Computed values

Cs2Se3(110)/NaYS2(0001) interface, fit 3 | r2SCAN+rVV10 with HSE06 band edges | valence band lineup (Cs2Se3 measured from NaYS2): 0.681 eV | conduction band lineup (Cs2Se3 measured from NaYS2): -0.862 eV
I-42d ZnSiAs2(110) on P-4m2 Si3Ge(112) [diamond structure (110)] | r2SCAN+rVV10 with HSE06 band edges | valence band lineup (ZnSiAs2 measured from Si3Ge): -0.329 eV | conduction band lineup (ZnSiAs2 measured from Si3Ge): 0.539 eV
NdN(100)/Sc2O3(100) interface | r2SCAN+rVV10 with HSE06 band edges (remark: 4f levels left out) | valence band lineup (NdN measured from Sc2O3): 3.55 eV | conduction band lineup (NdN measured from Sc2O3): -1.64 eV
Fm-3m Pt(111) on P21/c PrCuS2(001) | r2SCAN+rVV10 (remark: this method failed a lab check: work of separation) | work of separation: 1.82 J/m2
I4/mmm Mn2Au(110) on F-43m InP(111)B | r2SCAN+rVV10 | shortest film–substrate distance: 2.44 Å | interfacial dipole energy: -0.703 eV
Al(110)/SrMoO4(112) interface, fit 4 | r2SCAN+rVV10 (remark: this method failed a lab check: work of separation) | work of separation: 0.751 J/m2
YP(100)/KLaTe2(11-20) interface, fit 2 | r2SCAN+rVV10 (remark: this method failed a lab check: work of separation) | work of separation: 0.563 J/m2
CaAg(001)/InGaSb2(100) [zincblende (110)] interface | r2SCAN+rVV10 (remark: this method failed a lab check: work of separation) | work of separation: 1.39 J/m2
Rh(111)–WO3(010) (monoclinic tungsten trioxide structure) interface | r2SCAN+rVV10 with HSE06 band edges | n-type Schottky barrier height: 0.105 eV
Pna21 LiB3O5(100) on C2/m AlNbO4(110) | r2SCAN+rVV10 with HSE06 band edges | valence band lineup (LiB3O5 measured from AlNbO4): -0.334 eV | conduction band lineup (LiB3O5 measured from AlNbO4): 2.97 eV
SbI3 on WS2 | r2SCAN+rVV10 with HSE06 band edges | conduction band lineup (SbI3 measured from WS2): -0.232 eV
NbTi2O6 (P42/mnm) | DFT (r2SCAN) | shear modulus G: 107 GPa | Young's modulus E: 277 GPa